Simulation summary

| Compound | Symmetry | Functional | Result |
|---|---|---|---|
| CuBiCaS3 | P21/m, no. 11 | r2SCAN meta-GGA | root-mean-square displacement of calcium atoms along a at 298 K 0.111 Å; root-mean-square displacement of calcium atoms along b at 298 K 0.099 Å; rms displacement of Ca along c at 298 K 0.128 Å; root-mean-square displacement of bismuth atoms along a at 298 K 0.108 Å; root-mean-square displacement of bismuth atoms along b at 298 K 0.095 Å; rms displacement of Bi along c at 298 K 0.117 Å |
| SnHgCu2Te3S | Cm, no. 8 | r²SCAN+rVV10 | root-mean-square displacement of copper atoms along a at 298 K 0.144 Å; root-mean-square displacement of copper atoms along b at 298 K 0.138 Å; rms displacement of Cu along c at 298 K 0.147 Å; root-mean-square displacement of mercury atoms along a at 298 K 0.173 Å; root-mean-square displacement of mercury atoms along b at 298 K 0.152 Å; rms displacement of Hg along c at 298 K 0.153 Å |
| HfY2O5 | Pnma, no. 62 | r2SCAN meta-GGA | root-mean-square displacement of oxygen atoms along a at 298 K 0.104 Å; root-mean-square displacement of oxygen atoms along b at 298 K 0.087 Å; rms displacement of O along c at 298 K 0.098 Å |
| melilite-type Be2Y2GeO7 | - | r2SCAN meta-GGA | rms displacement of Y along c at 298 K 0.067 Å; root mean square atomic displacement (Y, ⊥ c, 298 K) 0.065 Å; rms displacement of Be along c at 298 K 0.068 Å; root mean square atomic displacement (Be, ⊥ c, 298 K) 0.072 Å; rms displacement of Ge along c at 298 K 0.058 Å; root mean square atomic displacement (Ge, ⊥ c, 298 K) 0.056 Å |
| ordered InSb0.5As0.5 | P-4m2, no. 115 | r²SCAN+rVV10 | rms displacement of In along c at 298 K 0.120 Å; root mean square atomic displacement (In, ⊥ c, 298 K) 0.120 Å; rms displacement of Sb along c at 298 K 0.107 Å; root mean square atomic displacement (Sb, ⊥ c, 298 K) 0.113 Å; rms displacement of As along c at 298 K 0.112 Å; root mean square atomic displacement (As, ⊥ c, 298 K) 0.107 Å |
| AlCo8 | I4/mmm, no. 139 | r2SCAN meta-GGA | rms displacement of Co along c at 298 K 0.066 Å; root mean square atomic displacement (Co, ⊥ c, 298 K) 0.067 Å; rms displacement of Al along c at 298 K 0.071 Å; root mean square atomic displacement (Al, ⊥ c, 298 K) 0.072 Å |
| Fe4CoMgO8 | R3m, no. 160 | r²SCAN+U | rms displacement of O along c at 298 K 0.071 Å; root mean square atomic displacement (O, ⊥ c, 298 K) 0.071 Å |
| Na5GeP3 | P21/c | r2SCAN meta-GGA | root-mean-square displacement of sodium atoms along a at 298 K 0.149 Å; root-mean-square displacement of sodium atoms along b at 298 K 0.157 Å; rms displacement of Na along c at 298 K 0.153 Å; root-mean-square displacement of germanium atoms along a at 298 K 0.096 Å; root-mean-square displacement of germanium atoms along b at 298 K 0.099 Å; rms displacement of Ge along c at 298 K 0.095 Å |
| YSeF | P21/m, no. 11 | r2SCAN meta-GGA | root-mean-square displacement of yttrium atoms along a at 298 K 0.097 Å; root-mean-square displacement of yttrium atoms along b at 298 K 0.084 Å; rms displacement of Y along c at 298 K 0.094 Å; root-mean-square displacement of selenium atoms along a at 298 K 0.089 Å; root-mean-square displacement of selenium atoms along b at 298 K 0.101 Å; rms displacement of Se along c at 298 K 0.100 Å |
| BiBa4AsO | I4mm, no. 107 | r²SCAN+rVV10 | rms displacement of O along c at 298 K 0.127 Å; root mean square atomic displacement (O, ⊥ c, 298 K) 0.104 Å |
| Al2Se3 | Cc, no. 9 | r²SCAN+rVV10 | root-mean-square displacement of aluminum atoms along a at 298 K 0.103 Å; root-mean-square displacement of aluminum atoms along b at 298 K 0.103 Å; rms displacement of Al along c at 298 K 0.100 Å; root-mean-square displacement of selenium atoms along a at 298 K 0.103 Å; root-mean-square displacement of selenium atoms along b at 298 K 0.104 Å; rms displacement of Se along c at 298 K 0.108 Å |
| IrMg2BiO8 | Cmmm, no. 65 | r2SCAN meta-GGA | root-mean-square displacement of iridium atoms along a at 298 K 0.061 Å; root-mean-square displacement of iridium atoms along b at 298 K 0.057 Å; rms displacement of Ir along c at 298 K 0.049 Å; root-mean-square displacement of oxygen atoms along a at 298 K 0.085 Å; root-mean-square displacement of oxygen atoms along b at 298 K 0.091 Å; rms displacement of O along c at 298 K 0.073 Å |
| ScYTeO6 | P-31c, no. 163 | r2SCAN meta-GGA | rms displacement of Y along c at 298 K 0.063 Å; root mean square atomic displacement (Y, ⊥ c, 298 K) 0.072 Å; rms displacement of Sc along c at 298 K 0.089 Å; root mean square atomic displacement (Sc, ⊥ c, 298 K) 0.061 Å; rms displacement of Te along c at 298 K 0.061 Å; root mean square atomic displacement (Te, ⊥ c, 298 K) 0.053 Å |
| ScFeAg2O4 | P-3m1, no. 164 | r²SCAN+U | rms displacement of O along c at 298 K 0.075 Å; root mean square atomic displacement (O, ⊥ c, 298 K) 0.081 Å |
| Al2Bi2Ag2S3Cl8 | P-62c, no. 190 | r²SCAN+rVV10 | rms displacement of Ag along c at 298 K 0.226 Å; root mean square atomic displacement (Ag, ⊥ c, 298 K) 0.159 Å; rms displacement of Bi along c at 298 K 0.132 Å; root mean square atomic displacement (Bi, ⊥ c, 298 K) 0.151 Å; rms displacement of Al along c at 298 K 0.130 Å; root mean square atomic displacement (Al, ⊥ c, 298 K) 0.152 Å |
| TiGaSbO6 | P42nm, no. 102 | r2SCAN meta-GGA | rms displacement of O along c at 298 K 0.062 Å; root mean square atomic displacement (O, ⊥ c, 298 K) 0.072 Å |
| NbEuBa2O6 | C2/c, no. 15 | r2SCAN meta-GGA | root-mean-square displacement of niobium atoms along a at 298 K 0.061 Å; root-mean-square displacement of niobium atoms along b at 298 K 0.063 Å; rms displacement of Nb along c at 298 K 0.061 Å; root-mean-square displacement of oxygen atoms along a at 298 K 0.111 Å; root-mean-square displacement of oxygen atoms along b at 298 K 0.123 Å; rms displacement of O along c at 298 K 0.111 Å |
| type-IV clathrate Si | P6/mmm | r2SCAN meta-GGA | rms displacement of Si along c at 298 K 0.079 Å; root mean square atomic displacement (Si, ⊥ c, 298 K) 0.079 Å |
| Ni4CdCs5F15 | P63/mmc, no. 194 | r²SCAN+U | rms displacement of Cs along c at 298 K 0.142 Å; root mean square atomic displacement (Cs, ⊥ c, 298 K) 0.116 Å; rms displacement of Cd along c at 298 K 0.086 Å; root mean square atomic displacement (Cd, ⊥ c, 298 K) 0.086 Å; rms displacement of Ni along c at 298 K 0.083 Å; root mean square atomic displacement (Ni, ⊥ c, 298 K) 0.096 Å |
| rhombohedral NdAl3B4O12 | - | r2SCAN meta-GGA | rms displacement of O along c at 298 K 0.081 Å; root mean square atomic displacement (O, ⊥ c, 298 K) 0.068 Å |
| RhLaTeO6 | P-31c, no. 163 | r2SCAN meta-GGA | rms displacement of La along c at 298 K 0.066 Å; root mean square atomic displacement (La, ⊥ c, 298 K) 0.081 Å; rms displacement of Rh along c at 298 K 0.070 Å; root mean square atomic displacement (Rh, ⊥ c, 298 K) 0.057 Å; rms displacement of Te along c at 298 K 0.068 Å; root mean square atomic displacement (Te, ⊥ c, 298 K) 0.057 Å |
| CaSr2Ba3O6 | C2/m, no. 12 | r2SCAN meta-GGA | root-mean-square displacement of calcium atoms along a at 298 K 0.098 Å; root-mean-square displacement of calcium atoms along b at 298 K 0.097 Å; rms displacement of Ca along c at 298 K 0.090 Å; root-mean-square displacement of oxygen atoms along a at 298 K 0.102 Å; root-mean-square displacement of oxygen atoms along b at 298 K 0.102 Å; rms displacement of O along c at 298 K 0.102 Å |
| Ba2Cu2ZrS5 | C2/m | r2SCAN meta-GGA | root-mean-square displacement of barium atoms along a at 298 K 0.105 Å; root-mean-square displacement of barium atoms along b at 298 K 0.088 Å; rms displacement of Ba along c at 298 K 0.128 Å; root-mean-square displacement of copper atoms along a at 298 K 0.108 Å; root-mean-square displacement of copper atoms along b at 298 K 0.124 Å; rms displacement of Cu along c at 298 K 0.104 Å |
| CsCa(CO3)F | P-62m | r2SCAN meta-GGA | rms displacement of Cs along c at 298 K 0.102 Å; root mean square atomic displacement (Cs, ⊥ c, 298 K) 0.115 Å; rms displacement of Ca along c at 298 K 0.089 Å; root mean square atomic displacement (Ca, ⊥ c, 298 K) 0.090 Å; rms displacement of C along c at 298 K 0.104 Å; root mean square atomic displacement (C, ⊥ c, 298 K) 0.087 Å |